First-principles data

crystal	symmetry	system	measured	theory	ionization potential (IP) [eV]
wurtzite aluminum antimonide(11-20)	P63mc, no. 186	10.9 Å thick layer	AlSb (phase not stated): ionisation energy 5.22 eV (photothreshold)	PBEsol+D3(BJ)	5.1
ZrO2	P42/nmc	(100) surface, 3.6 Å film	-	HSEsol	7.2
CuAuCs2O2(0 1 0)	C2/m, no. 12	5.8 Å thick layer	-	r2SCANh	2.4
aluminum arsenide(0 0 1)	Pa-3, no. 205	10.4 Å thick layer	AlAs (F-43m): ionisation energy 6 eV	DFT (PBEsol)	5.4
NbVO4(0 1 0)	P21/c, no. 14	4.7 Å thick layer	-	DFT (PBE)	5.0
zinc-blende gallium antimonide(1 1 0)	F-43m, no. 216	8.8 Å thick layer	ionisation energy 4.76 eV (single crystal, (110) face, photoelectric threshold)	HSE06 hybrid DFT	4.9
portlandite CaH2O2	-	nanosheet, 1-layer-thick film	-	r2SCAN+D3(BJ)	5.2
wurtzite tin carbide(11-20)	-	7.1 Å layer with hydrogen surface passivation	-	PBE0@PBE	5.6
In5PAs4(1 0 0)	I-4, no. 82	19.1 Å thick layer	-	DFT (PBEsol)	4.4
GaInN2(0 1 0)	Pmc21, no. 26	17.7 Å thick layer	-	DFT (PBEsol)	5.2
orthorhombic molybdenum trioxide	-	nanosheet, 1-layer-thick film	MoO3 (Pnma): ionisation energy 9.5 eV	vdW-DF2	8.6
Li4SSe	R-3m	(11-20) surface, 10.4 Å film	-	PBE+D4	5.3